Calculated properties

PBEsol ΔSCF on HSE06 geometries run on HfO2/Si(001), O atom (bonded to 3 Hf at 2.10 to 2.20 Å; 2.5 Å from the defect's centre; 2.4 Å into the amorphous HfO2 from the interface) at a Si dangling bond (backed by three Si) with added OH (charge 0; 0.5 Å into the amorphous HfO2 from the interface) in a stack (remark: atoms' shifts narrowly missed their lab check; one small model of the interface) finished: core-level O 1s binding-energy shift (relative to the same atom without the defect) = 0.32 eV, initial-state part of the O 1s shift (relative to the same atom without the defect) = 0.21 eV, final-state (screening) part of the O 1s shift (relative to the same atom without the defect) = 0.11 eV
r²SCAN ΔSCF on r²SCAN+rVV10 geometries run on clean m-ZrO2(-111), O atom (bonded to C, and to Zr of the surface; O-C 1.19 Å, O-surface Zr 2.37 Å) of intact adsorbed CoCp(CO)2, adsorbate coverage of 0.75 per nm² (remark: not checked against measurements; less sure, as electrons probably drifted into a level that the hole pulls down) finished: core-level O 1s binding-energy shift (relative to O bonded to C in gaseous CoCp(CO)2) = -1.00 eV, final-state (screening) part of the O 1s shift (relative to O bonded to C in gaseous CoCp(CO)2) = -1.42 eV
PBEsol ΔSCF on r²SCAN geometries run on m-HfO2(010) clad between Pt(111) electrode layers, O atom (bonded to 4 Hf at 2.14 to 2.25 Å; 3.6 Å from the defect's centre; 4.2 Å into the monoclinic HfO2(010) from the electrode's outer plane) at F on O's site (2.4 Å into the monoclinic HfO2(010) from the electrode's outer plane) in a stack (remark: atoms' shifts narrowly missed their lab check; one small model of the interface; the shift's zero is unsure by a few tenths of an eV) finished: core-level O 1s binding-energy shift (relative to the mean line 3 to 5.5 Å from the metal in the monoclinic HfO2(010) without the defect) = 0.17 eV, initial-state part of the O 1s shift (relative to the mean line 3 to 5.5 Å from the metal in the monoclinic HfO2(010) without the defect) = 0.15 eV, final-state (screening) part of the O 1s shift (relative to the mean line 3 to 5.5 Å from the metal in the monoclinic HfO2(010) without the defect) = 0.02 eV
r²SCAN ΔSCF run on amorphous In-Ga-Zn oxide (In:Ga:Zn = 1:3:2), O atom (neighbours Ga at 1.87 Å (which has 4 O), Zn at 2.13 Å (5 O), Ga at 2.19 Å (5 O), In at 2.26 Å (6 O); 2.6 Å from the defect) at an O vacancy (charge +2; the missing O was bonded to 1 In and 2 Ga; nearest metals In at 2.2 Å, Ga at 2.4 Å, Ga at 2.8 Å, Ga at 2.9 Å and Zn at 3.0 Å) (remark: not checked against measurements; a learned potential made the glass; without the cell's charged background, about 0.2 eV higher per unit of positive charge) finished: core-level O 1s binding-energy shift (relative to its element's mean in the defect-free film) = 0.15 eV
LAK ΔSCF on r²SCAN geometries run on amorphous Ga-Zn oxide (Ga:Zn = 2:1), O atom (neighbours Ga at 1.87 Å (which has 3 O), Ga at 1.88 Å (5 O), Ga at 1.98 Å (5 O); 3.06 Å from the defect) at an O vacancy (charge 0; the missing O was bonded to 3 Ga; nearest metals Ga at 1.4 Å, Ga at 1.6 Å, Ga at 2.0 Å, Zn at 3.4 Å and Ga at 3.5 Å) (remark: not checked against measurements; a learned potential made the glass) finished: core-level O 1s binding-energy shift (relative to its element's mean in the defect-free film) = -0.52 eV
HSE06 ΔSCF on r²SCAN geometries run on hexagonal La2O3 (P-3m1, trigonal), hafnium-hafnium pair (Hf_{La}–Hf_{La}), charge +2, on the O site with 4 La at 2.37 to 2.45 Å, atom: O with 2 Hf at 2.22 Å, 4 La at 2.66 to 3.25 Å and 3 O at 2.83 to 2.87 Å, 2.2 Å from the defect (remark: such values missed their lab check) finished: core-level O 1s binding-energy shift (relative to the same site in the perfect crystal) = 0.98 eV, core-level O 1s binding-energy shift (relative to the mean over O's sites in the perfect crystal) = 0.72 eV
HSE06 ΔSCF on r²SCAN geometries run on a-In–Ga–Zn–O with cation ratio In:Ga:Zn = 4:1:1, O atom (neighbours Zn at 1.89 Å (which has 4 O), Zn at 1.96 Å (5 O), In at 1.98 Å (5 O); 2.5 Å from the defect) at an O vacancy with one H 3.7 Å away (charge -1; as H on metal; the missing O was bonded to 4 In; the metals nearest to the vacant site are Ga at 1.7 Å, In at 1.7 Å, In at 1.8 Å, In at 3.2 Å and Zn at 3.6 Å) (remark: not checked against measurements; a learned potential made the glass; it may ionize in a larger cell; metals trap two of the electrons, and in HSE06 such forms are almost never as stable as charge +1; without the cell's charged background, about 0.2 eV higher per unit of positive charge) finished: core-level O 1s binding-energy shift (relative to its element's mean in the defect-free film) = -0.76 eV
HSE06 ΔSCF on r²SCAN geometries run on amorphous InZnO_x (In/Zn = 1/5), O atom (neighbours Zn at 1.93 Å (which has 4 O), Zn at 1.97 Å (4 O), Zn at 1.98 Å (4 O), Zn at 2.04 Å (4 O)), sample 3, generated by quenching, no defect introduced (remark: not checked against measurements; a learned potential made the glass) finished: core-level O 1s binding-energy shift (relative to its element's mean in the defect-free film) = 0.15 eV
HSE06 ΔSCF on r²SCAN geometries run on amorphous InZnO_x (In/Zn = 1/2), O atom (of a hydroxyl; neighbours Zn at 2.05 Å (which has 4 O), In at 2.14 Å (5 O); H at 0.965 Å; 0.97 Å from the defect) at interstitial H (charge -1; as a hydroxyl; nearest metals Zn at 2.7 Å, In at 2.7 Å, Zn at 2.8 Å, Zn at 3.1 Å and Zn at 3.1 Å) (remark: a learned potential made the glass; it may ionize in a larger cell; metals trap two of the electrons, and in HSE06 such forms are almost never as stable as charge +1; includes a lasting rearrangement of the glass; without the cell's charged background, about 0.2 eV higher per unit of positive charge) finished: core-level O 1s binding-energy shift (relative to its element's mean in the defect-free film) = 1.56 eV
HSE06 ΔSCF run on Al2O3 (amorphous) on Ga2O3(-201) (β phase), O atom (bonded to 2 Al at 1.82 to 1.90 Å and 2 Ga at 2.17 to 2.20 Å; 5.0 Å from the defect's centre; 1.2 Å into the amorphous Al2O3 from the interface) at interstitial H (charge +1; 0.5 Å into the amorphous Al2O3 from the interface) in a stack (remark: atoms' shifts narrowly missed their lab check; one small model of the interface; the glass has partly ordered) finished: core-level O 1s binding-energy shift (relative to the same atom without the defect) = 0.25 eV
LAK ΔSCF on r²SCAN geometries run on Ga2O3 with an amorphous structure, O atom (of a hydroxyl; neighbours Ga at 1.92 Å (which has 5 O), Ga at 1.96 Å (3 O); H at 0.976 Å; 0.98 Å from the defect) at interstitial H (charge -1; as a hydroxyl; nearest metals Ga at 2.4 Å, Ga at 2.5 Å, Ga at 2.7 Å, Ga at 2.9 Å and Ga at 3.2 Å) (remark: a learned potential made the glass; metals trap two of the electrons; includes a lasting rearrangement of the glass; without the cell's charged background, about 0.2 eV higher per unit of positive charge) finished: core-level O 1s binding-energy shift (relative to its element's mean in the defect-free film) = 1.17 eV
r²SCAN ΔSCF run on monoclinic HfO2 (P21/c), Ca on Hf's site next to W on Hf's site, charge 0, atom: O with 1 W at 1.83 Å, 1 Hf at 2.19 Å and 1 Ca at 2.42 Å, 1.8 Å from the defect (remark: such values missed their lab check) finished: core-level O 1s binding-energy shift (relative to the same site in the perfect crystal) = 0.67 eV, core-level O 1s binding-energy shift (relative to the mean over O's sites in the perfect crystal) = 0.43 eV, initial-state part of the O 1s shift (relative to the same site in the perfect crystal) = 1.14 eV, final-state (screening) part of the O 1s shift (relative to the same site in the perfect crystal) = -0.47 eV
r²SCAN ΔSCF run on amorphous InZnO_x (In/Zn = 1/3), O atom (neighbours Zn at 1.91 Å (which has 3 O), Zn at 1.97 Å (4 O), Zn at 2.02 Å (4 O), Zn at 2.03 Å (4 O); 2.91 Å from the defect) at an O vacancy holding one H (charge +1; as H on metal; the missing O was bonded to 1 In and 3 Zn; nearest metals Zn at 1.8 Å, Zn at 2.0 Å, In at 2.4 Å, Zn at 2.5 Å and Zn at 3.0 Å) (remark: not checked against measurements; a learned potential made the glass; without the cell's charged background, about 0.2 eV higher per unit of positive charge) finished: core-level O 1s binding-energy shift (relative to its element's mean in the defect-free film) = 0.31 eV
HSE06 ΔSCF run on SiO2 on (1-100)-oriented GaN, O atom (bonded to 1 Si at 1.60 Å and 1 Ga at 1.83 Å with an angle of 126°; 5.1 Å from the defect's centre; 0.9 Å into the amorphous SiO2 from the interface) at an N vacancy (charge -1; 3.4 Å into the GaN from the interface) in a stack (remark: atoms' shifts narrowly missed their lab check; one small model of the interface) finished: core-level O 1s binding-energy shift (relative to the same atom without the defect) = -0.48 eV
PBEsol ΔSCF on r²SCAN geometries run on anatase TiO2, bismuth on the titanium site (Bi_{Ti}), charge -1, atom: O with 2 Ti at 1.91 to 1.95 Å and 1 Bi at 2.30 Å, 2.3 Å from the defect (remark: such values missed their lab check) finished: core-level O 1s binding-energy shift (relative to the perfect crystal) = -0.37 eV
HSE06 ΔSCF run on HfSiO4/Si(001), O atom (bonded to 2 Si at 1.65 Å with an angle of 143°; 1.7 Å from the defect's centre; at the interface) at a Si dangling bond (backed by two Si and one O) (charge 0; spin moment 1 μB; 0.6 Å into the Si from the interface) in a stack (remark: atoms' shifts narrowly missed their lab check; one small model of the interface; the mean of any spin-split line) finished: core-level O 1s binding-energy shift (relative to the mean line inside the amorphous HfSiO4 without the defect) = -0.45 eV
PBEsol ΔSCF on HSE06 geometries run on amorphous HfO2 on amorphous In2O3, O atom (bonded to 3 Hf at 2.15 to 2.60 Å and 1 In at 2.18 Å; 2.3 Å from the defect's centre; 0.4 Å into the amorphous HfO2 from the interface) at an O vacancy (charge +2; at the interface) in a stack (remark: atoms' shifts narrowly missed their lab check; one small model of the interface; includes a wider rearrangement of the stack) finished: core-level O 1s binding-energy shift (relative to the same atom without the defect) = 0.53 eV, initial-state part of the O 1s shift (relative to the same atom without the defect) = 0.66 eV, final-state (screening) part of the O 1s shift (relative to the same atom without the defect) = -0.13 eV
PBEsol ΔSCF on r²SCAN+rVV10 geometries run on clean (0001) surface of cobalt, O atom (bonded to 3 Co of the surface; one of 2 alike) of the adsorbed product of the step O2 → O* + O* (O2 dissociates at its O-O bond), adsorbate coverage of 1.19 per nm² (remark: not checked against measurements; the product may have lower forms) finished: core-level O 1s binding-energy shift (relative to O bonded to 2 H in gaseous H2O, after adding the adsorbate-free surface's work function) = -5.17 eV
HSE06 ΔSCF run on amorphous In3GaZn2O8 capped with amorphous HfO2, O atom (bonded to 1 Zn at 1.94 Å and 2 Hf at 2.03 to 2.15 Å; 0.1 Å into the amorphous HfO2 from the interface) in a stack (remark: atoms' shifts narrowly missed their lab check; one small model of the interface) finished: core-level O 1s binding-energy shift (relative to the mean line inside the amorphous HfO2) = -0.03 eV
r²SCAN ΔSCF run on a-In–Ga–Zn–O with cation ratio In:Ga:Zn = 2:1:2, O atom (neighbours Zn at 1.97 Å (which has 4 O), In at 2.04 Å (6 O), In at 2.09 Å (5 O)), sample 6, generated by quenching, no defect introduced (remark: not checked against measurements; a learned potential made the glass) finished: core-level O 1s binding-energy shift (relative to its element's mean in the defect-free film) = -0.74 eV
r²SCAN ΔSCF on HSE06 geometries run on amorphous InGaZnO4 capped with amorphous Al2O3, O atom (bonded to 3 Al at 1.73 to 1.95 Å; 3.0 Å from the defect's centre; 3.1 Å into the amorphous Al2O3 from the interface) at an O vacancy with added Cl (charge +1; 2.1 Å into the amorphous Al2O3 from the interface) in a stack (remark: atoms' shifts narrowly missed their lab check; one small model of the interface; includes a wider rearrangement of the stack) finished: core-level O 1s binding-energy shift (relative to the same atom without the defect) = 0.70 eV
HSE06 ΔSCF run on amorphous InGa3Zn2O8 capped with amorphous HfO2, O atom (bonded to 1 H at 0.97 Å and 2 Ga at 1.83 to 1.99 Å; bonded to the added H; 3.1 Å into the amorphous InGa3Zn2O8 from the interface) at Sn on Ga's site with added H (charge +2; 2.3 Å into the amorphous InGa3Zn2O8 from the interface) in a stack (remark: atoms' shifts narrowly missed their lab check; one small model of the interface; includes a wider rearrangement of the stack; atoms move off their sites) finished: core-level O 1s binding-energy shift (relative to the same atom without the defect) = 1.57 eV
LAK ΔSCF on r²SCAN geometries run on low-density amorphous structure of InGaZnO4 at 5.53 grams per cubic centimetre, O atom (of those within 4 Å) whose 1s level changes most at an O vacancy (charge +2) (remark: not checked against measurements; a learned potential made the glass; without the cell's charged background, about 0.2 eV higher per unit of positive charge; some sites include a lasting rearrangement of the glass) finished: core-level O 1s binding-energy shift (relative to its element's mean in the defect-free film, mean over 33 sites) = 0.46 eV, core-level O 1s binding-energy shift (relative to its element's mean in the defect-free film, lowest of 33 sites) = -0.92 eV, core-level O 1s binding-energy shift (relative to its element's mean in the defect-free film, highest of 33 sites) = 1.55 eV, core-level O 1s binding-energy shift (relative to its element's mean in the defect-free film, mean over the 3 sites where it's bonded to 1 Ga and 3 Zn) = 0.77 eV
LAK ΔSCF on r²SCAN geometries run on a-In–Ga–Zn–O with cation ratio In:Ga:Zn = 3:1:1, O atom (neighbours In at 2.08 Å (which has 5 O), In at 2.20 Å (6 O), In at 2.22 Å (5 O), In at 2.34 Å (5 O); 2.47 Å from the defect) at an O vacancy (charge +2; the missing O was bonded to 3 In and 1 Zn; nearest metals In at 2.2 Å, In at 2.4 Å, Zn at 2.7 Å, In at 2.7 Å and Zn at 2.9 Å) (remark: not checked against measurements; a learned potential made the glass; without the cell's charged background, about 0.2 eV higher per unit of positive charge) finished: core-level O 1s binding-energy shift (relative to its element's mean in the defect-free film) = 0.51 eV
r²SCAN ΔSCF run on a-In–Ga–Zn–O with cation ratio In:Ga:Zn = 1:3:6, O atom (of a hydroxyl; neighbours Ga at 1.93 Å (which has 4 O), Ga at 1.98 Å (4 O); H at 0.975 Å; 0.98 Å from the defect) at interstitial H (charge +1; as a hydroxyl; nearest metals Ga at 2.4 Å, Ga at 2.5 Å, Zn at 2.8 Å, In at 3.4 Å and Zn at 3.5 Å) (remark: a learned potential made the glass; without the cell's charged background, about 0.2 eV higher per unit of positive charge) finished: core-level O 1s binding-energy shift (relative to its element's mean in the defect-free film) = 2.57 eV
HSE06 ΔSCF run on SiO2 on Si(001) (model 4), O atom (bonded to 2 Si at 1.63 to 1.64 Å with an angle of 130°; 2.0 Å from the defect's centre; 2.4 Å into the amorphous SiO2 from the interface) at a Si dangling bond (backed by three O) with added F (charge 0; 4.0 Å into the amorphous SiO2 from the interface) in a stack (remark: atoms' shifts narrowly missed their lab check; one small model of the interface) finished: core-level O 1s binding-energy shift (relative to the same atom without the defect) = 0.31 eV
r²SCAN ΔSCF run on MgO, lead on the magnesium site (Pb_{Mg}), charge +2, atom: O with 5 Mg at 2.12 to 2.17 Å and 1 Pb at 2.14 Å, 2.1 Å from the defect (remark: such values missed their lab check) finished: core-level O 1s binding-energy shift (relative to the perfect crystal) = 1.44 eV, initial-state part of the O 1s shift (relative to the perfect crystal) = 2.04 eV, final-state (screening) part of the O 1s shift (relative to the perfect crystal) = -0.60 eV
PBEsol ΔSCF on HSE06 geometries run on amorphous InGaZn4O7 capped with amorphous HfO2, O atom (bonded to 3 Zn at 1.97 to 2.08 Å and 1 Hf at 2.12 Å; 2.9 Å from the defect's centre; 0.7 Å into the amorphous InGaZn4O7 from the interface) at an O vacancy (charge +2; 2.7 Å into the amorphous InGaZn4O7 from the interface) in a stack (remark: atoms' shifts narrowly missed their lab check; one small model of the interface; includes a wider rearrangement of the stack) finished: core-level O 1s binding-energy shift (relative to the same atom without the defect) = 0.55 eV, initial-state part of the O 1s shift (relative to the same atom without the defect) = 0.64 eV, final-state (screening) part of the O 1s shift (relative to the same atom without the defect) = -0.09 eV
HSE06 ΔSCF on r²SCAN geometries run on a-In–Ga–Zn–O with cation ratio In:Ga:Zn = 2:1:3, O atom (of a hydroxyl; neighbours Zn at 2.05 Å (which has 5 O), Zn at 2.09 Å (5 O), In at 2.27 Å (6 O); H at 1.014 Å; 1.01 Å from the defect) at interstitial H (charge -1; as a hydroxyl; nearest metals Zn at 2.2 Å, In at 2.4 Å, In at 2.6 Å, Zn at 2.7 Å and Zn at 2.8 Å) (remark: a learned potential made the glass; it may ionize in a larger cell; metals trap two of the electrons, and in HSE06 such forms are almost never as stable as charge +1; without the cell's charged background, about 0.2 eV higher per unit of positive charge) finished: core-level O 1s binding-energy shift (relative to its element's mean in the defect-free film) = 0.76 eV
LAK ΔSCF on r²SCAN geometries run on monoclinic HfO2(010) between W(110) electrodes with 5.6 more O per nm², O atom (bonded to 2 W at 2.04 to 2.11 Å and 1 Hf at 2.05 Å; 3.6 Å from the defect's centre; 1.6 Å into the monoclinic HfO2(010) from the electrode's outer plane) at H on O's site (1.8 Å into the monoclinic HfO2(010) from the electrode's outer plane) in a stack (remark: atoms' shifts narrowly missed their lab check; one small model of the interface; includes a wider rearrangement of the stack) finished: core-level O 1s binding-energy shift (relative to the same atom without the defect) = -1.08 eV
r²SCAN ΔSCF on HSE06 geometries run on amorphous InGaZn4O7 capped with amorphous Al2O3, O atom (bonded to 3 Al at 1.81 to 2.02 Å; 4.3 Å from the defect's centre; 5.2 Å into the amorphous Al2O3 from the interface) at an O vacancy (charge +2; 5.1 Å into the amorphous Al2O3 from the interface) in a stack (remark: atoms' shifts narrowly missed their lab check; one small model of the interface; includes a wider rearrangement of the stack) finished: core-level O 1s binding-energy shift (relative to the mean line inside the amorphous Al2O3 without the defect) = 0.75 eV
r²SCAN ΔSCF on HSE06 geometries run on amorphous Al2O3 capped with amorphous ZrO2, O atom (bonded to 4 Al at 1.78 to 2.16 Å; 4.9 Å from the defect's centre; 3.3 Å into the amorphous Al2O3 from the interface) at interstitial H (charge +1; 1.8 Å into the amorphous Al2O3 from the interface) in a stack (remark: atoms' shifts narrowly missed their lab check; one small model of the interface) finished: core-level O 1s binding-energy shift (relative to the same atom without the defect) = 0.16 eV